First-principles data

Experiment gives Fe3Pt (Pm-3m) an ordered moment of 2.7 μB (ordered fcc, for Fe). When L12 Fe3Pt [Pm-3m] is calculated with PBE, the DOS near E_F (about ±0.2 eV) is 1.107 states/eV per atom, the spin polarization near the Fermi level is -63.44 % and the maximum spin magnetic moment on a single atom is 2.729 Bohr magnetons.

When a sheet of 1T'-tantalum ditelluride [No. 12] (2L) is calculated with LDA (remark: doubtful), the DOS near E_F (about ±0.2 eV) is 0.372 states/eV per atom.

We ran PBEsol on InGaAsSb [No. 156] and found that its DOS near E_F (about ±0.2 eV) is 0.105 states/eV per atom.

We ran r²SCAN on PtSn4 (001) [No. 68] (12.8 Å thick film) and found that its DOS near E_F (about ±0.2 eV) is 0.428 states/eV per atom.

We ran PBEsol on Y2CO [No. 166] (remark: doubtful) and found that its DOS near E_F (about ±0.2 eV) is 0.128 states/eV per atom.

We ran optB88-vdW on TaNb3AsP3 [No. 8] (remark: doubtful) and found that its DOS near E_F (about ±0.2 eV) is 0.146 states/eV per atom.

When ZrMoIr2Si2 (010) [No. 26] (21.7 Å thick film) is calculated with PBEsol, the DOS near E_F (about ±0.2 eV) is 0.621 states/eV per atom.

When the (100) face of Sb2Te3 (antimony telluride) [No. 71] (8.6 Å thick film) is calculated with PBEsol, the DOS near E_F (about ±0.2 eV) is 0.491 states/eV per atom.

When RuCoGeSi (001) [No. 4] (9.4 Å thick film) is calculated with PBEsol, the DOS near E_F (about ±0.2 eV) is 0.783 states/eV per atom, the spin polarization near the Fermi level is -11.77 % and the maximum spin magnetic moment on a single atom is 0.868 Bohr magnetons.

We ran r²SCAN+rVV10 on the (010) surface of TaW2CN2 [Amm2] (4.4 Å film) and found that its DOS near E_F (about ±0.2 eV) is 0.886 states/eV per atom.

We ran PBE on the (101) face of Ta2Si (ditantalum silicide) [No. 140] (9.7 Å thick film) and found that its DOS near E_F (about ±0.2 eV) is 0.798 states/eV per atom.

When HfTiSi2 [No. 11] is calculated with PBE, the DOS near E_F (about ±0.2 eV) is 0.282 states/eV per atom.

When TiW2 (010) [No. 65] (20.2 Å thick film) is calculated with rev-vdW-DF2, the DOS near E_F (about ±0.2 eV) is 1.016 states/eV per atom.

We ran PBEsol on Zr3CN2 (001) [No. 71] (14.6 Å thick film) and found that its DOS near E_F (about ±0.2 eV) is 0.333 states/eV per atom.

We ran r²SCAN+SOC on a sheet of YBr (yttrium monobromide) [No. 164] (1L) and found that its DOS near E_F (about ±0.2 eV) is 1.378 states/eV per atom.

When the (11-20) surface of BeGeAs2 [R3m] (5.7 Å film) is calculated with SCAN, the DOS near E_F (about ±0.2 eV) is 0.251 states/eV per atom.